Calculated properties

When H2Se adsorbed on fluorinated monoclinic HfO2(-111), with 18.3 F per nm² (coverage 0.76 per nm², intact) is calculated with ωB97M-V//r2SCAN+rVV10 (remark: not checked against measurements; the surface is metastable, as it has a lower form; a bond of the surface opens), the adsorption energy (negative if bound) is -0.60 eV.